DFT results

GGA-PBEsol predicts that Mn substituting for Cu at the coincidence interface of Al-terminated θ-CuAl2(001) with O-terminated α-quartz SiO2(0001) (1.08 nm² of interface per solute atom, surface cell ratio 3:5, relative rotation 15°, residual SiO2 strain 3.5% / -0.4%) (remark: not checked against measurements; an idealized interface, with no sites tried inside the SiO2; the partner has distorted) has a segregation energy from a substitutional site in bulk CuAl2 (negative if bound) (most stable site) of -0.25 eV.